non-crystalline InGaZnO₄ formed by cooling at 270 kelvin per picosecond, O atom (bonded to 2 In and 1 Zn; 3.04 Å from the defect) at an O vacancy (charge 0; the missing O was bonded to 2 In and 2 Zn; nearest metals Zn at 1.7 Å, In at 1.9 Å, In at 2.1 Å, Zn at 2.6 Å and Zn at 3.2 Å) by r2SCAN (remark: such values missed their lab check; a learned potential made the glass) → ¹⁷O QCC (C_Q) 4.35 MHz, quadrupole asymmetry parameter η 0.60